Computed values

[rVV10] BN (P-6m2), sheet, 3 layers: mean distance to the nearest neighbour = 1.455 Å, height between the outermost atoms = 6.654 Å, mean spacing of the layers = 3.327 Å
[GGA-PBEsol] AuIP₂ (Pmma): density of states within about 0.4 eV of the Fermi level = 0.507 states/eV per atom
[GGA-PBEsol] (11-20) CoNiO₂ surface (R-3m), t_film = 7.0 Å: work function = 4.58 eV
[PBE+D3(BJ)] Al2SeS (P63mc), sheet, 2 layers (remark: doubtful): electron affinity = 4.14 eV
[GGA-PBEsol] (001) Bi₂Ni₃Sn₂ surface (C2/m), t_film = 10.4 Å: surface energy = 0.74 J/m²
[rev-vdW-DF2] Bi₂GeTe₄ (R-3m), isolated sheet, N = 2 layers: electron affinity = 4.41 eV
[PET-MAD-S 1.6 (machine-learned potential)] Al₃Ga₃P₄Sb₂ (Pmm2): formation energy = -0.45 eV per atom
[r²SCAN+rVV10] S₈TaW₃ (Pmm2), neutral tungsten-site vacancy (VW) (site 2 of 3), supercell of 24 atoms: density of states within about 0.4 eV of the Fermi level = 0.512 states/eV per atom
[rigid-ion Morse (force field)] (001) ordered Zr₀.₅Ti₀.₅O₂ surface (P2₁2₁2), t_film = 11.4 Å: surface energy = 3.84 J/m²
[RPBE] CrMo₂N₆Ti₃ (P-6) (remark: doubtful: it includes the strain energy of another functional's geometry): energy of mixing from TiMoN2 and TiCrN2 in the P-6 structure = 2.313 meV/atom
[SevenNet-l3i5 (machine-learned potential)] Al₂InO₆Sc (R3): elastic constant C44 = 87.18 GPa, highest zone-centre vibration of the computed cell = 671.1 cm⁻¹, energy of mixing from InSc3O6 and InAl3O6 in the R3 structure = 9.344 meV/atom, Poisson's ratio (Hill average) = 0.275, longitudinal speed of sound in a polycrystal = 7.708 km/s, transverse speed of sound in a polycrystal = 4.294 km/s
[PBE+D3(BJ)] SiGe3C2O4 (C2): bulk modulus = 68 GPa